First-principles data

At the PBEsol ΔSCF on r²SCAN+rVV10 geometries level, a Cl atom (bonded to Zn; one of 2 alike) of gaseous zinc dichloride (ZnCl2) (isolated molecule) (remark: its lab check passed, but lacked some of these elements) shows a Cl 2p3/2 ionization potential (IP, relative to vacuum, aligned to one experimental line) of 206.15 eV and a ΔBE(Cl 2p3/2) vs. Cl bonded to H in HCl(g) of -1.24 eV. At the r²SCAN+rVV10 level, B-substituted wurtzite GaN (16.7% cation-site substitution) ((0001) thin film under -3% biaxial strain, one quasirandom Ga40B8N48 supercell) shows a calculated density of 6.245 g cm⁻³, an effective polar optical phonon frequency in the plane normal to c of 639 cm⁻¹ and an effective polar phonon frequency parallel to c of 564 cm⁻¹. According to PBEsol, rock salt-type AlN:Lu (4.17% of cations) (σ = 0, single SQS configuration, Al46Lu2N48) (remark: the same calculation in r2SCAN+rVV10 missed its lab check) has an E − E_wz of 217.9 meV per formula unit. At the LDA on r²SCAN+rVV10 geometries level, a polar o-phase (Pca21) HfO2 (001) film with 4 layers of metal ions and vacuum on both sides (polar axis along c, 2 H2O adsorbed on each surface per 26 Å² cell) (remark: not checked against measurements; includes the effect of the field from its faces' net charge; it may have no barrier to the lower form; only metastable) shows a slab energy in excess of the bulk crystal and free H2O at 0 K, divided by the total area of both surfaces of -0.353 J/m² and a formation energy relative to monoclinic P21/c bulk and gas-phase H2O at 0 K of -95.6 meV per cation. At the r²SCAN+rVV10//rev-vdW-DF2 level, the reaction MoI* + H* → Mo* + HI* on Si-terminated tetragonal MoSi2(112) (remark: this method puts whole depositions too far uphill) shows an energy change of the surface reaction, each species adsorbed on its own of 2.74 eV. At the optB88-vdW//r²SCAN+rVV10 level, HfCl4 adsorbed on a full inhibitor layer of aniline (bound by aniline → C6H6N* + ½ H2; 1.9 per nm²), less one molecule per cell, on bare Ru(0001) surface (lateral cell area: 1.57 nm²) (remark: not checked against measurements) shows an energy change on adsorption of the intact molecule (negative if bound) of -2.90 eV. According to PBEsol, wurtzite ZnO with Ca on 8.33% of the cation sites (stress-free, one quasi-random Zn44Ca4O48 cell, single domain) (remark: not checked against measurements) has a piezoelectric coefficient e33 of 1.39 C/m², a piezoelectric coefficient e31 of -0.63 C/m², a piezoelectric coefficient e15 of -0.46 C/m² and an e31,f piezoelectric coefficient of a substrate-clamped film of -1.43 C/m². At the r²SCAN level, heavily doped SiGe (F-43m) with 3.12% substitution of Ge by Tl ([Tl] = 7.3×10²⁰ cm⁻³) (ordered alloy supercell, periodic charge-neutral doping, pristine r2SCAN lattice constants, SOC not included) (remark: not checked against measurements) shows an E_V(doped) − E_V(undoped) with the host cores aligned of 0.191 eV, a band-unfolding weight of the VBM state of 87 %, a VBM weight on Tl of 6.7 %, a ΔE_C on doping (host-core aligned) of 0.055 eV, an unfolded spectral weight of the conduction band minimum of 98 % and a percentage contribution of thallium to the conduction band minimum (CBM) of 1.2 %.